First-principles data

BaCu4Ga4 in I4/m, No. 87
functional: r2SCAN
electrons per atom (filled shells, Ga 4p): 2.6
band centre from the Fermi level (filled shells, Ga 4p): -3.71 eV

BiGdPt in F-43m, No. 216
functional: r2SCAN+rVV10
electrons per atom (filled shells, Bi 6s): 1.7
band centre from the Fermi level (filled shells, Bi 6s): -11.65 eV
electrons per atom (filled shells, Bi 6p): 3.5
band centre from the Fermi level (filled shells, Bi 6p): -3.27 eV

Mg4MnSe5 in C2/m, No. 12
functional: r2SCAN
electrons per atom (filled shells, Mn 3d): 5.3
band centre from the valence band top (filled shells, Mn 3d): -2.89 eV
electrons per atom (filled shells, Se 4p): 5.4
band centre from the valence band top (filled shells, Se 4p): -2.64 eV

Ti3P-type GeLa3
functional: r2SCAN
electrons per atom (filled shells, Ge 4p): 3.0
band centre from the Fermi level (filled shells, Ge 4p): -1.70 eV

C5H9N9O2S in P-1
functional: r2SCAN+rVV10
electrons per atom (filled shells, C 2p): 2.7
band centre from the valence band top (filled shells, C 2p): -5.31 eV
electrons per atom (filled shells, H 1s): 0.6
band centre from the valence band top (filled shells, H 1s): -5.89 eV
electrons per atom (filled shells, O 2p): 4.6
band centre from the valence band top (filled shells, O 2p): -3.88 eV

Li2CuFeO4 in P2/m
functional: r2SCAN+U
electrons per atom (filled shells, Cu 3d): 9.0
band centre from the valence band top (filled shells, Cu 3d): -5.06 eV
electrons per atom (filled shells, Fe 3d): 5.7
band centre from the valence band top (filled shells, Fe 3d): -5.70 eV
electrons per atom (filled shells, O 2p): 5.2
band centre from the valence band top (filled shells, O 2p): -2.89 eV

BiC2MgZr4 in P-6m2, No. 187
functional: r2SCAN
electrons per atom (filled shells, Bi 6p): 3.4
band centre from the Fermi level (filled shells, Bi 6p): -3.66 eV

CuInRh2 in P4/mmm, No. 123
functional: r2SCAN
electrons per atom (filled shells, In 5p): 2.1
band centre from the Fermi level (filled shells, In 5p): -3.78 eV

Fr2PPd in Amm2, No. 38
functional: r2SCAN+rVV10
electrons per atom (filled shells, Pd 4d): 9.4
band centre from the Fermi level (filled shells, Pd 4d): -2.80 eV
electrons per atom (filled shells, P 3p): 4.2
band centre from the Fermi level (filled shells, P 3p): -2.19 eV

La2Mg2Rh4B in I4/mmm
functional: r2SCAN
electrons per atom (filled shells, B 2p): 2.6
band centre from the Fermi level (filled shells, B 2p): -4.23 eV

C38H20N4O2 in P-1, No. 2
functional: r2SCAN+rVV10
electrons per atom (filled shells, N 2p): 3.5
band centre from the valence band top (filled shells, N 2p): -3.79 eV

Cs(C2HO4)(C2H2O4)·2H2O in P-1
functional: r2SCAN+rVV10
electrons per atom (filled shells, O 2p): 4.8
band centre from the valence band top (filled shells, O 2p): -3.60 eV

SiV7 in I4/mmm, No. 139
functional: r2SCAN
electrons per atom (filled shells, V 3d): 4.0
band centre from the Fermi level (filled shells, V 3d): -1.42 eV
electrons per atom (filled shells, Si 3p): 3.3
band centre from the Fermi level (filled shells, Si 3p): -3.60 eV

Sc2Pt5Ga in Pbam
functional: r2SCAN
electrons per atom (filled shells, Sc 3d): 1.8
band centre from the Fermi level (filled shells, Sc 3d): -4.06 eV
electrons per atom (filled shells, Pt 5d): 9.0
band centre from the Fermi level (filled shells, Pt 5d): -4.20 eV
electrons per atom (filled shells, Ga 4s): 1.2
band centre from the Fermi level (filled shells, Ga 4s): -8.11 eV

Na3Co(CO3)2Cl in Fd-3
functional: r2SCAN+U
electrons per atom (filled shells, Cl 3p): 5.8
band centre from the valence band top (filled shells, Cl 3p): -2.01 eV

C10H4Cl5NO2S in P-1, No. 2
functional: r2SCAN+rVV10
electrons per atom (filled shells, N 2p): 1.9
band centre from the valence band top (filled shells, N 2p): -7.82 eV
electrons per atom (filled shells, S 3p): 3.7
band centre from the valence band top (filled shells, S 3p): -3.12 eV
electrons per atom (filled shells, Cl 3p): 5.0
band centre from the valence band top (filled shells, Cl 3p): -3.29 eV